How well do first-principles methods describe C15 GdFe2?

### Lattice constant a
| source | value | notes |
|---|---|---|
| PBE+D3 | 7.167 Å | calculated |
| AM05 | 7.119 Å | calculated |
| vdW-DF3-opt2 | 7.203 Å | calculated |
| HSE06+D3 | 7.365 Å | calculated |
| revPBE+D3 | 7.151 Å | calculated |
| revPBE | 7.395 Å | calculated |
| r2SCAN0 | 7.606 Å | calculated |
| PBEsol | 7.117 Å | calculated |
| LDA | 7.006 Å | calculated |
| PBE0 | 7.531 Å | calculated |
| r²SCAN | 7.381 Å | calculated |
| HSE06 | 7.541 Å | calculated |
| LAK | 7.603 Å | calculated |
| PBE | 7.291 Å | calculated |
| measured | 7.36 Å | degassed in ultrahigh vacuum at about 950 C |